Simulation summary

Task: estimate the PBEsol result for Mg substituting for Sn in Ti2Sn (P63/mmc) (1 in 12) (remark: doubtful).
Answer: substitution energy 1.87 eV

Q: What does MS0 give for W substituting for Pt in PtIn2 (Fm-3m) (1 in 8)?
A: The substitution energy is 4.70 eV.

Task: estimate the HSE06 result for Ti_Ta in HfTa2Nb2C5 (R-3m, no. 166) (1 out of 8).
Answer: substitution energy -0.79 eV

Q: What does PBEsol give for Mn_Zr in c-Zr3N4 (1 out of 12)?
A: The substitution energy is 5.27 eV.

Task: estimate the r2SCAN+D3(BJ) result for S_P in AsP (R-3m, no. 166) (1 out of 26).
Answer: substitution energy 0.94 eV

Q: What does PBEsol give for Ag substituting for In in La2InBi5 (Cmmm) (1 in 4) (remark: doubtful)?
A: The substitution energy is 0.31 eV.

Q: What does LDA give for Sb_S (next to 1 In, 2 Mg and 1 Sc) in MgScInS4 (Imma, no. 74) (1 out of 16) (remark: doubtful: it includes the strain energy of another functional's geometry)?
A: The substitution energy is 3.36 eV.

Task: estimate the PET-OMat-S (machine-learned potential) result for Cd_In (11-fold site) in Cu2In3 (P-3m1, no. 164) (1 out of 18).
Answer: substitution energy -0.13 eV

Task: estimate the r2SCAN+rVV10 result for Ru_Ti in MnTiVSe4 (P1, no. 1) (1 out of 4) (remark: doubtful: it includes the strain energy of another functional's geometry).
Answer: substitution energy 2.84 eV

Task: estimate the BLYP result for Br_S (4-fold site) in lacunar spinel V4AlS8 (F-43m, no. 216) (1 out of 16) (remark: doubtful: it includes the strain energy of another functional's geometry).
Answer: substitution energy -0.54 eV

Q: What does HSE06 give for Pb_Ga (site 1 of 2) in InGa2Al3Sb6 (Pm, no. 6) (1 out of 8) (remark: doubtful: it includes the strain energy of another functional's geometry)?
A: The substitution energy is 1.52 eV.

Task: estimate the r2SCAN+D3(BJ)-ATM result for P_S (site 2 of 4) in Hf2S2SeTe (P1, no. 1) (1 out of 8).
Answer: substitution energy 2.51 eV